Calculated properties

Calculations on the gas-phase dissociative ionization e⁻ + RuEt(CO) → Ru(CO) + C2H5⁺ + 2 e⁻ with r2SCAN-D4//ωB97X-D3(BJ) (remark: not checked against measurements) yield a thermochemical threshold energy at 0 K of 10.66 eV.

With PBE0-D3(BJ)//ωB97X-D3(BJ), we obtain for the gas-phase dissociative ionization e⁻ + ReF → Re + F⁺ + 2 e⁻ (remark: not checked against measurements; includes a large, rough spin-orbit shift; a ground state's spin is unsure) a thermochemical threshold energy at 0 K of 21.90 eV.

With r2SCAN-D4//ωB97X-D3(BJ), we obtain for the gas-phase dissociative electron attachment e⁻ + ZrCl4(thf) → ZrCl3(thf)⁻ + Cl (thf: tetrahydrofuran) (remark: not checked against measurements; a ground state's spin is unsure) a thermochemical threshold energy at 0 K of 4.17 eV.

Calculations on the gas-phase dissociative ionization e⁻ + SnMe → Sn⁺ + CH3 + 2 e⁻ with ωB97M-V//ωB97X-D3(BJ) (remark: not checked against measurements) yield a thermochemical threshold energy at 0 K of 9.30 eV.

With ωB97M-V//ωB97X-D3(BJ), we obtain for the gas-phase ion-pair formation e⁻ + Zr(NEtMe) → Zr⁻ + NEtMe⁺ (rearranged) + e⁻ (remark: not checked against measurements; a ground state's spin is unsure; an atom's spin-orbit lowering may be too small) a thermochemical threshold energy at 0 K of 8.28 eV.

With r2SCAN-D4//ωB97X-D3(BJ), we obtain for the gas-phase dissociative ionization e⁻ + Mo(O)EtCl → MoEtCl + O⁺ + 2 e⁻ (remark: not checked against measurements; a ground state's spin is unsure) a thermochemical threshold energy at 0 K of 20.01 eV.

With r2SCAN-D4//ωB97X-D3(BJ), we obtain for the gas-phase dissociative electron attachment e⁻ + RuMeCl3 → RuMeCl2 + Cl⁻ (remark: not checked against measurements; a ground state's spin is unsure) a thermochemical threshold energy at 0 K of -0.80 eV.

Calculations on the process WBr5(g) + e⁻ → WBr4(g) + Br⁺(g) + 2e⁻ with r2SCAN-D4//ωB97X-D3(BJ) (remark: not checked against measurements) yield a thermochemical threshold energy at 0 K of 14.00 eV.

With B2GP-PLYP-D3(BJ)//ωB97X-D3(BJ), we obtain for the gas-phase ion-pair formation e⁻ + SeMeCl → SeMe⁺ + Cl⁻ + e⁻ (remark: not checked against measurements) a thermochemical threshold energy at 0 K of 7.84 eV.

Calculations on the gas-phase dissociative electron attachment e⁻ + IrCp(py) → IrCp⁻ + pyridine (py: pyridine) with r2SCAN-D4//ωB97X-D3(BJ) (remark: not checked against measurements) yield a thermochemical threshold energy at 0 K of 2.33 eV.

Calculations on the gas-phase dissociative ionization e⁻ + AlCl2(StBu) → AlCl(StBu) + Cl⁺ + 2 e⁻ with r2SCAN-D4//ωB97X-D3(BJ) (remark: not checked against measurements) yield a thermochemical threshold energy at 0 K of 17.92 eV.

Calculations on the gas-phase dissociative electron attachment e⁻ + MgH(NH2) → MgH⁻ + NH2 with CCSD(T)//ωB97X-D3(BJ) (remark: not checked against measurements) yield a thermochemical threshold energy at 0 K of 2.79 eV.

With ωB97M-V//ωB97X-D3(BJ), we obtain for the gas-phase dissociative electron attachment e⁻ + BMe(NMe2)2 → BMe(NMe2) + NMe2⁻ (remark: not checked against measurements) a thermochemical threshold energy at 0 K of 4.24 eV.

Calculations on the reaction WOCl3(g) + e⁻ → WOCl2⁻(g) + Cl(g) with ωB97M-V//ωB97X-D3(BJ) (remark: not checked against measurements) yield a thermochemical threshold energy at 0 K of 1.72 eV.

Calculations on the reaction C2H3Cl(g) + e⁻ → C2H3⁺(g) + Cl⁻(g) + e⁻ (parent molecule: chloroethylene) with B2GP-PLYP-D3(BJ)//ωB97X-D3(BJ) (remark: not checked against measurements) yield a thermochemical threshold energy at 0 K of 9.03 eV.

Calculations on Cl-atom loss on electron ionization of gaseous CaCl2 (products: CaCl⁺ + Cl + 2 e⁻) with ωB97M-V//ωB97X-D3(BJ) (remark: not checked against measurements) yield a thermochemical threshold energy at 0 K of 10.91 eV.